Task: estimate the r2SCAN result for Na3AlF6 (space group P21/c).
Answer: formation energy per atom -3.40 eV atom⁻¹
Experimentally, Na3AlF6 (P21/c) has a formation enthalpy of -3317 kJ/mol (monoclinic, 298.15 K).

Task: estimate the r2SCAN result for Ni$_2$BeP$_2$ (space group I4/mmm).
Answer: formation energy per atom -0.05 eV atom⁻¹

Q: What does HSE06+D3 give for Zr$_2$N$_2$Se (space group P$\bar{3}$m1)?
A: The formation energy per atom is -1.88 eV atom⁻¹.

Q: What does r2SCAN give for BaInSn (space group P$\bar{6}$m2)?
A: The formation energy per atom is -0.69 eV atom⁻¹.

Q: What does r2SCAN+rVV10 give for NbSe$_2$I$_2$ (space group C2/m)?
A: The formation energy per atom is -0.68 eV atom⁻¹.

Q: What does r2SCAN+rVV10 give for CsCuCdS$_2$ (space group P3m1)?
A: The formation energy per atom is -0.82 eV atom⁻¹.

Q: What does r2SCAN give for LuIn$_2$ (space group Cmmm)?
A: The formation energy per atom is -0.47 eV atom⁻¹.

Q: What does r2SCAN+rVV10 give for BaSr$_2$PbSe$_4$ (space group Pmmm)?
A: The formation energy per atom is -1.94 eV atom⁻¹.

Q: What does r2SCAN+rVV10 give for Lu$_2$Al (space group I4/mcm)?
A: The formation energy per atom is -0.23 eV atom⁻¹.

Q: What does r2SCANh give for Sr$_2$TiGeO$_6$ (space group Fm$\bar{3}$m)?
A: The formation energy per atom is -3.00 eV atom⁻¹.

Task: estimate the r2SCAN result for CaSnN2 (space group P63/mmc, #194).
Answer: formation energy per atom -0.58 eV atom⁻¹

Q: What does r2SCAN give for La2Si6O15 (space group R-3c)?
A: The formation energy per atom is -3.21 eV atom⁻¹.

Task: estimate the r2SCAN+rVV10 result for CaLa$_2$SbPo$_2$ (space group P$\bar{3}$m1).
Answer: formation energy per atom -1.58 eV atom⁻¹

Task: estimate the r2SCAN+rVV10 result for KRu$_2$As$_2$ (space group I4/mmm).
Answer: formation energy per atom -0.46 eV atom⁻¹

Q: What does r2SCAN+rVV10 give for Li$_2$BaPb (space group Pmmn)?
A: The formation energy per atom is -0.52 eV atom⁻¹.

Task: estimate the r2SCAN+D4 result for Mo$_2$CCl$_2$ (space group P$\bar{3}$m1).
Answer: formation energy per atom -0.63 eV atom⁻¹

Q: What does HSE06+D3 give for Rb2YInCl6 (space group P21/c)?
A: The formation energy per atom is -2.16 eV atom⁻¹.

Task: estimate the r2SCAN result for BaMnAsF (space group P4/nmm).
Answer: formation energy per atom -2.22 eV atom⁻¹

Q: What does r2SCAN+rVV10 give for KCd$_4$V$_3$O$_{12}$ (space group C2/c)?
A: The formation energy per atom is -2.13 eV atom⁻¹.

Task: estimate the r2SCAN+rVV10 result for RbWCl6 (space group R-3).
Answer: formation energy per atom -1.47 eV atom⁻¹

Q: What does r2SCAN give for Li$_3$ScF$_6$ (space group R3) (non-spin-polarized)?
A: The formation energy per atom is -3.59 eV atom⁻¹.

Task: estimate the r2SCAN+rVV10 result for CsPt$_2$Bi$_2$ (space group I4/mmm).
Answer: formation energy per atom -0.28 eV atom⁻¹

Q: What does PBEsol give for PdZn$_2$Al (space group F$\bar{4}$3m)?
A: The formation energy per atom is -0.35 eV atom⁻¹.

Q: What does r2SCAN give for LiF (space group P6$_3$/mmc)?
A: The formation energy per atom is -3.13 eV atom⁻¹.
In experiments on LiF (Fm-3m), the formation enthalpy is -145.7 kcal/mol, or -3.159 eV/atom (298 K).